Computed values

formula & system & functional & remark & log10 of the rate constant of crossing the barrier in s⁻¹ (from the adsorbed state, 400 °C) & log10 of the rate constant of crossing the barrier in s⁻¹ (from the adsorbed state, 600 °C) & log10 of the rate constant of crossing the barrier in s⁻¹ (from the adsorbed state, 800 °C) & log10 of the rate constant of crossing the barrier in s⁻¹ (from the adsorbed state, 1000 °C) \\
\hline
clean silicon (001) 2×1 surface with SB steps of the rebonded type & reaction SiH3CH3(g) → SiH2CH3* + H* (dissociative adsorption) at the two atoms of the upper terrace's last dimer (bare Si and bare Si), periodic surface cell, 4.73 nm² & transition-state theory on rev-vdW-DF2//r2SCAN+rVV10 & r2SCAN+rVV10 missed its lab check on barriers; a structure isn't fully relaxed; the steps were kept buckled, though a level form with spins is lower in some methods & 10.1 & 10.6 & 10.9 & 11.1 \\